Computed values

an O vacancy in the interface region of SiO2 on Si(001), model 2 (0.3 Å into the amorphous SiO2 from interface 1, total charge +1, reaction: among the atoms of Si-H-Si, a step that breaks Si-H and forms Si-Si and O-H) was studied in DFT (r2SCAN) (remark: one path at one site in one model; a more direct path may be much lower; not checked against measurements), where its barrier for the forward reaction equals 2.49 eV and its reverse activation energy equals 1.53 eV. a C DB (C3≡C•, central C on a top-layer Si site) near the SiO2/4H-SiC interface (polar faces, model 4) (0.9 Å into the 4H-SiC from interface 1, the Si face, (0001), of 4H-SiC against SiO2, total charge 0, reaction: C• + HCl → C-Cl + H) was studied in HISS (remark: one path at one site in one model; not checked against measurements), where its barrier for the forward reaction equals 1.51 eV, its reverse activation energy equals 0.33 eV and its reaction energy equals 1.18 eV.